Computed values

| formula | symmetry | theory | lattice constant a [Å] | lattice constant b [Å] | lattice constant c [Å] | density [g/cm³] | mean distance to the nearest neighbour [Å] | β of the conventional cell [°] |
|---|---|---|---|---|---|---|---|---|
| Pt2HfSe6 | C2/m, #12 | r2SCAN+rVV10 | 12.36 | 3.718 | 10.34 | 8.184 | 2.535 | 117.1 |